Formula; Space group; System; Method; Remark; Result
monoclinic CrNbMo4W2C8; Cm; -; OFR2; doubtful: it includes the strain energy of another functional's geometry; WMo2CrC4–WMo2NbC4 mixing energy (Imm2 endmembers as reference) 3.943 meV per atom
hexagonal Rh3Ta4; P6/mmm; neutral Ta vacancy (15-fold site), 28-atom cell, Rh-rich; r2SCAN+SOC; doubtful: it includes the strain energy of another functional's geometry; E_f 3.4 eV
tetragonal In2PBi (110); I-42d; 6.7 Å film; GGA-PBEsol; -; E_vac − E_VBM 4.5 eV
AuCuIn; I4/mmm; (001) surface, 6.8 Å film; r2SCAN+SOC; -; work function 4.3 eV
L12 Rh3Sc (311); -; 7.0 Å film; GGA-PBEsol; -; work function 4.2 eV
tetragonal SnAu8 (100); I4/mmm; 8.8 Å film; LDA; -; near-Fermi-level density of states (DOS, window half-width ≈ 0.2 eV) 0.306 states/eV per atom
L12 GaFe3; -; Ti dopant on a Ga site, 11.1% Ti; GGA-PBEsol; doubtful; "cell length a 3.600 Å; mean dopant–neighbour distance over the 12 closest atoms 2.579 Å; change in cell volume per atom 0.155 %"
monoclinic Al3Zn; C2/m; -; r²SCAN; -; "polycrystalline shear wave velocity 3.119 km s⁻¹; θ_D from the mean sound velocity 416.0 K"
monoclinic Pd3AgPt8Ge4; Cm; -; GGA-PBEsol; -; "near-Fermi-level density of states (DOS, window half-width ≈ 0.4 eV) 0.336 states/eV per atom; Pt2PdGe–Pt2AgGe mixing energy (C2/m endmembers as reference) 1.360 meV per atom"
Fe3Pt4Ni4; Immm; -; optPBE-vdW; -; theoretical band gap 0.0 eV
orthorhombic LaCN2F (100); Cmcm; 5.8 Å film; r²SCAN; -; surface energy per unit area 0.9 J/m2
triclinic Ga5In3Se4S4; P1; neutral Se vacancy (site 1 of 4), 32-atom cell, from the pure elements; rVV10; -; E_f 1.8 eV
AgAlO2; I-42d; (110) surface, 10.5 Å film; LDA; -; E_vac − E_VBM 6.2 eV
orthorhombic Ni5Ru (010); Pmmn; 11.2 Å film; GGA-PBEsol; -; surface energy per unit area 2.5 J/m2
rhombohedral Zn2Au4LaMg; R-3m; Li dopant on a Mg site, 1 in 4; HSE06; doubtful; substitution energy 0.0 eV
Ni2PtCo2; -; (10-11) slab, about 9 Å thick (on the ordered crystal's own axes), with Pd for the outermost Co; TM; -; work function 4.9 eV
Sr3PdAl3Ge2; P-62m; -; MACE-MPA-0 (machine-learned potential); -; atomic volume 24 Å^3/atom
Nb5Ru6Pt; C2/m; Zr substituting for Nb (site 3 of 3), 1 in 10; r2SCAN+SOC; doubtful: it includes the strain energy of another functional's geometry; substitution energy -0.7 eV
Mg5In; C2/m; Al substituting for Mg (site 3 of 3), 1 in 45; PET-MAD-S 1.6 (machine-learned potential); -; substitution energy 0.2 eV
SrLaCo; Cmcm; (001) surface, 3.9 Å film; GGA-PBEsol; -; work function 2.4 eV
VSn2Se6; C2/m; sheet, 1 layer; r2SCAN+D3(BJ); -; "near-Fermi-level density of states (DOS, window half-width ≈ 0.2 eV) 0.237 states/eV per atom; spin polarization P close to the Fermi level 86.75 %; largest atomic spin magnetic moment 1.285 μB"
monoclinic Cu2As2O7; C2/c; Cl dopant on an O site (site 1 of 4), 1 in 28; HSE06; "not the ground state; doubtful: the run may have ended in a false, metastable or unconverged electronic or spin state"; substitution energy 3.8 eV
Sr2CuNi3Sb4; C222; Pt substituting for Ni (5-fold site), 1 in 9; r²SCAN; -; substitution energy -0.7 eV
rhombohedral NiIrSr2; R3m; -; MS0; -; near-Fermi-level density of states (DOS, window half-width ≈ 0.4 eV) 1.169 states/eV per atom
tetragonal In6ScY; P4/mmm; Pb dopant on an In site (next to 8 In and 4 Y), 1 in 24; LDA; -; near-Fermi-level density of states (DOS, window half-width ≈ 0.4 eV) 0.438 states/eV per atom
monoclinic SnPbSTe (010); Cm; 8.6 Å film; LDA; -; E_vac − E_VBM 4.7 eV
HfPt2Cu; Pmmn; -; LDA; doubtful: it includes the strain energy of another functional's geometry; formation energy per atom -0.9 eV atom⁻¹
cubic AlAgYLa (110); F-43m; 10.4 Å film; LDA; -; near-Fermi-level density of states (DOS, window half-width ≈ 0.2 eV) 1.043 states/eV per atom
triclinic Sn2SiGeS4Se4; P-1; -; LDA; doubtful: the gap is so narrow that the bands may be crossed or inverted; theoretical band gap 0.0 eV
Co2AgCu2; R-3m; -; PBEsol+DMFT; -; "largest screened d-shell local moment in the paramagnetic phase 1.077 μB; highest instantaneous on-site magnetic moment of the d electrons 1.701 μB"
monoclinic Cd3Mg2Se5; Cm; As dopant on a Se site (site 1 of 5), 1 in 15; r²SCAN; -; substitution energy 2.5 eV
orthorhombic TiBaO3; C2221; Ni dopant on a Ti site (site 1 of 2), 1 in 6; MS0; doubtful: it includes the strain energy of another functional's geometry; substitution energy 7.9 eV